| Compound | Space group | Case | Method | Remark | Result |
|---|---|---|---|---|---|
| In₄Bi₃Sb | No. 107 | - | MACE-MPA-0 (machine-learned potential) | - | E_form -0.01 eV atom⁻¹ |
| Hf₅TaRu₆(001) slab | No. 71 | 6.8 Å thick layer | HSE06 | - | calculated E_gap 0.00 eV |
| Rb₂NaMnH₆(11-20) slab | No. 164 | 11.9 Å thick layer | revTPSS | - | maximum spin magnetic moment on a single atom 2.099 μ_B |
| BaVF₆ | No. 148 | - | PBEsol | - | volume per atom 13.9 Å³ per atom |
| Au₂GaSn₂(010) slab | No. 36 | 6.5 Å thick layer | HSE06 | doubtful: the k-mesh, or the interpolation on it, may be too coarse | WF 4.14 eV |
| Ti2GaC MAX phase | P63/mmc | Pb substituting for Ti, 1 in 16 | SOGGA | - | density of electronic states g(E) within roughly 0.4 eV on either side of the Fermi level 0.364 states/eV per atom |
| ZrNbFe₃Co | No. 160 | - | PET-OMat-S (machine-learned potential) | not the ground state | transverse acoustic velocity vT in polycrystalline form 2.709 km s⁻¹; Debye temperature derived from elastic moduli 377.3 K |
| orthorhombic perovskite CaCrO₃(001) slab | - | 7.8 Å thick layer | r2SCAN | not the ground state | specific surface energy 1.14 J m⁻² |
| V₄AlC₂P | No. 187 | - | PBEsol | without LO-TO splitting | ω_max(Γ) 689 cm-1 |
| Sn₂GeSi₃N₈ | No. 160 | Sn-site Bi (4-fold site), on 1 of 4 sublattice sites | LDA | doubtful: it includes the strain energy of another functional's geometry | substitution energy E_sub 3.11 eV |
| Zr₂CoNiPd₂Ge₃ | No. 38 | - | PET-OMat-S (machine-learned potential) | - | bulk modulus B 147 GPa |
| CuCoS₂ | - | thin (11-20)-oriented layer, around 12 Å in thickness, indices relative to the ordered structure's axes, outermost Co exchanged for Zn | HSE06 | doubtful: this k-mesh is coarse for a metal | WF 5.84 eV |
| Ga3SeS2 | Cm | - | r²SCAN+D3(BJ) | - | average spacing between adjacent layers 7.854 angstrom |
| MnNi₃(100) slab | No. 139 | 7.0 Å thick layer | PBEsol | not the ground state | average nearest-neighbor distance 2.420 angstrom; film thickness t from the outermost nuclear positions 5.487 angstrom; min. internuclear distance 2.397 angstrom |
| ordered Cd₀.₈Hg₀.₂O(100) slab | No. 12 | 9.6 Å thick layer | r²SCAN+D3(BJ) | - | density of electronic states g(E) within roughly 0.2 eV on either side of the Fermi level 0.223 states/eV per atom |
| infinite-layer SrCuO2 | P4/mmm | - | TM | - | density of electronic states g(E) within roughly 0.4 eV on either side of the Fermi level 0.187 states/eV per atom |